Calculated properties

HSE06 on r2SCAN geometries predicts that an O atom (bonded to 2 In and 2 Zn; 3.00 Å from the defect) at an O vacancy holding one H (charge -1; as H on metal; the missing O was bonded to 1 In, 1 Ga and 1 Zn; nearest metals In at 1.5 Å, Ga at 1.7 Å, Zn at 1.9 Å, Zn at 3.4 Å and Zn at 3.4 Å) in amorphous InGaZnO4 with a low mass density of 5.24 g cm⁻³ (remark: such values missed their lab check; a learned potential made the glass; metals trap two of the electrons, and in HSE06 such forms are almost never as stable as charge +1; the sign means little, as η is near 1) has a quadrupole coupling C_Q of ¹⁷O of 4.22 MHz.